DFT results

Q: What does the study of adsorption in HSE06 (starting from r2SCAN's structures) give for hexagonal Zr5GeSb3 (10-10) (P63/mcm, hexagonal)?
A: The energy of hydrogen adsorption with the Heyd–Scuseria–Ernzerhof (HSE06) functional is -1.10 eV, the OH adsorption energy (HSE06) is -1.983 eV and the ΔE_ads(H) − ΔE_ads(OH) (HSE06) is 0.88 eV.

Task: estimate the DFT-r2SCAN result for tetragonal Ir2Zr2Ca (105) (I4/mmm, tetragonal).
Answer: surface energy γ 1.49 J m⁻²